DFT results

MACE-MPA-0 (machine-learned potential) predicts that a neutral Sb-on-As antisite in Al4AsSb3 in P3m1 (72-atom cell, from the pure elements) has a defect formation energy of 0.43 eV. r²SCAN gives a neutral gallium vacancy (V_Ga) (site 2 of 5) in monoclinic ordered GaAs0.4Sb0.6 in Cm, No. 8 (30 atoms per supercell, pure elements as reference) a defect formation energy of 3.05 eV. r2SCAN+SOC gives a neutral N interstitial in La2Zn4InGa3 in P-4m2 (30-atom cell, from the pure elements) (remark: doubtful: it includes the strain energy of another functional's geometry) a defect formation energy of 0.30 eV. TM gives a neutral aluminum antisite on the titanium site (Al_Ti) in rhombohedral TiAl3 in R-3m, No. 166 (Ti-rich environment, 36 atoms per supercell) (remark: doubtful: it includes the strain energy of another functional's geometry) a defect formation energy of 0.04 eV. SevenNet-l3i5 (machine-learned potential) predicts that a neutral strontium antisite on the barium site (Sr_Ba) in trigonal Ba2SrAu6 in P-31m, No. 162 (27 atoms per supercell, pure elements as reference) has a defect formation energy of 0.04 eV. r²SCAN predicts that a neutral lithium interstitial defect (Li_i) in monoclinic Ga6N3P2As in Pm, No. 6 (24 atoms per supercell, pure elements as reference) has a defect formation energy of 0.50 eV. r²SCAN predicts that a neutral N vacancy (site 4 of 8) in ScGaAl6N8 in Pm (32-atom cell, from the pure elements) has a defect formation energy of 4.84 eV. r²SCAN gives a neutral antimony antisite on the arsenic site (Sb_As) (site 5 of 5) in monoclinic In6Ga2As5Sb3 in Cm, No. 8 (32 atoms per supercell, pure elements as reference) a defect formation energy of 0.47 eV. OFR2 gives a neutral tin vacancy (V_Sn) in hexagonal SnZnSe2 in P63mc, No. 186 (32 atoms per supercell, pure elements as reference) (remark: doubtful: it includes the strain energy of another functional's geometry) a defect formation energy of 1.85 eV. GGA-PBEsol gives a neutral boron vacancy (V_B) in orthorhombic UBC in Cmcm, No. 63 (24 atoms per supercell, pure elements as reference) a defect formation energy of 3.24 eV. r2SCAN+rVV10 gives a neutral antimony interstitial (Sb_i) in cubic CoZnSb in F-43m, No. 216 (24 atoms per supercell, pure elements as reference) (remark: doubtful: it includes the strain energy of another functional's geometry) a defect formation energy of 1.58 eV. rev-vdW-DF2 predicts that a neutral sulfur vacancy (V_S) (next to 2 Sn and 1 Ti) in monoclinic TiSn2PtS8 in P2/m, No. 10 (24 atoms per supercell, pure elements as reference) (remark: doubtful: it includes the strain energy of another functional's geometry) has a defect formation energy of 1.20 eV. MS1 predicts that a neutral phosphorus antisite on the indium site (P_In) (site 2 of 6) in trigonal In6N4PAs in P3m1, No. 156 (36 atoms per supercell, pure elements as reference) (remark: doubtful: it includes the strain energy of another functional's geometry) has a defect formation energy of 0.95 eV. HSE gives a neutral N vacancy (next to 5 Hf and 1 Zr) in Hf3ZrN2 in C2/m (36-atom cell, from the pure elements) (remark: doubtful: it includes the strain energy of another functional's geometry) a defect formation energy of 3.83 eV. SCAN predicts that a neutral Rb interstitial in Rb2PdCl3I in Amm2 (28-atom cell, from the pure elements) (remark: doubtful: it includes the strain energy of another functional's geometry) has a defect formation energy of -1.80 eV. r2SCAN+D3(BJ) gives a neutral selenium vacancy (V_Se) (site 3 of 8) in trigonal Ta2Sn3S2Se8 in P3m1, No. 156 (45 atoms per supercell, pure elements as reference) (remark: doubtful: a reported test of magnetic order or of stability may not show what is said of it) a defect formation energy of 2.55 eV. PET-OMat-S (machine-learned potential) gives a neutral rhodium vacancy (V_Rh) (site 2 of 3) in tetragonal La2HfRh4Ge3 in P-4m2, No. 115 (30 atoms per supercell, pure elements as reference) a defect formation energy of 2.10 eV. HSE gives a neutral Ga vacancy (12-fold site) in IrGa2 in P-62m (27-atom cell, Ga-rich) (remark: doubtful: it includes the strain energy of another functional's geometry) a defect formation energy of 1.50 eV. r²SCAN gives a neutral oxygen interstitial defect (O_i) in monoclinic Sc2InHf2N5 in C2/m, No. 12 (30 atoms per supercell, pure elements as reference) a defect formation energy of -1.10 eV. PET-OMAD-S (machine-learned potential) predicts that a neutral Pt-on-Bi antisite in Pt5InBi in P4/mmm (28-atom cell, from the pure elements) has a defect formation energy of 1.08 eV. optB88-vdW gives a neutral gallium vacancy (V_Ga) (5-fold site) in tetragonal CaIrGa3 in I4mm, No. 107 (25 atoms per supercell, pure elements as reference) (remark: doubtful: it includes the strain energy of another functional's geometry) a defect formation energy of 1.18 eV. r2SCAN+rVV10 predicts that a neutral silicon vacancy (V_Si) (next to 3 Co and 1 Ni) in rhombohedral HfCoNiSi3 in R3m, No. 160 (24 atoms per supercell, pure elements as reference) has a defect formation energy of 1.85 eV. r²SCAN gives a neutral Cl vacancy (2-fold site) in K2NaMnCl6 in I4/m (30-atom cell, from the pure elements) a defect formation energy of 1.42 eV. PET-OMat-S (machine-learned potential) predicts that a neutral phosphorus vacancy (V_P) (site 2 of 4) in orthorhombic InAl4P4As in Imm2, No. 44 (30 atoms per supercell, pure elements as reference) has a defect formation energy of 3.87 eV.